DFT results

When Ba_Y (15-fold site) in Y₅Si₃ (P6₃/mcm, #193) (1 of 20 replaced) is calculated with AM05 (remark: doubtful: it includes the strain energy of another functional's geometry), the substitution energy is 1.78 eV.

We ran r²SCAN on Sn_Ti in Ba₃ScTi₂O₉ (P3̄m1, #164) (1 of 4 replaced) (remark: doubtful) and found that its substitution energy is 4.74 eV.

We ran BEEF-vdW on In_Si in PtNiSi (P4/nmm, #129) (1 of 8 replaced) and found that its substitution energy is 1.61 eV.

When Sb_Se in MgAgSe₂O₆ (C2/m, #12) (1 of 6 replaced) is calculated with mBEEF (remark: doubtful: it includes the strain energy of another functional's geometry), the substitution energy is 0.23 eV.

When Ti_Sc (next to 2 As, 3 Sb and 1 Te) in Sc₄Sb₂AsTe (P2/m, #10) (1 of 16 replaced) is calculated with HSE06 (remark: doubtful: it includes the strain energy of another functional's geometry), the substitution energy is 1.40 eV.

When Cl_Te (3-fold site) in Chevrel-phase Mo₃Te₄ (1 of 16 replaced) is calculated with PBEsol, the substitution energy is -0.96 eV.

When Zn substituting for Al (site 6 of 6) in Al6N2P3As (Cm) (1 in 18) is calculated with PET-OMAD-S (machine-learned potential), the substitution energy is 1.31 eV.

We ran r2SCAN+SOC on Cd substituting for Ga in SrMgZnGa2 (I-4m2) (1 in 10) (remark: doubtful: it includes the strain energy of another functional's geometry) and found that its substitution energy is 0.59 eV.

When Li_Mg in Mg₂LaPt (Cmcm, #63) (1 of 12 replaced) is calculated with LDA (remark: doubtful: it includes the strain energy of another functional's geometry), the substitution energy is 0.39 eV.

When Ir substituting for Mg in geikielite (MgTiO3) (R-3) (1 in 8) is calculated with rSCAN (remark: doubtful: it includes the strain energy of another functional's geometry), the substitution energy is 7.18 eV.

We ran PBEsol on Bi_Ca (12-fold site) in Ca₂AsH (Cmcm, #63) (1 of 16 replaced) and found that its substitution energy is 2.61 eV.

When V substituting for Sn in IrSn (P-3m1) (1 in 18) is calculated with MS-B86bl (remark: doubtful: it includes the strain energy of another functional's geometry), the substitution energy is 0.66 eV.